Calculated properties

Compound	Space group	System	Functional	Remark	Result
Cu5O2(PO4)2	P-1	(11-1) surface	r2SCAN+U	-	surface energy per unit area 0.87 J/m^2
Ta7B4C4	Immm, orthorhombic	-	r2SCAN meta-GGA	-	computed band gap 0.00 eV
Zn7Be8NiS16	P1, triclinic	-	r2SCAN meta-GGA	the magnetic order is undecided	largest atom-resolved magnetic moment 1.39 μ_B; μ0M 0.04 T; energy change from FM to the most stable non-FM ordering -2 meV per magnetic atom
Tl4As2S5	Cm, monoclinic	-	G0W0@r2SCAN	-	computed Eg (G0W0) 1.82 eV